First-principles data

Task: estimate the r²SCAN result for the (111) face of YCoSi₂ in Cmcm (no spin).
Answer: E_surf 1.6 J/m^2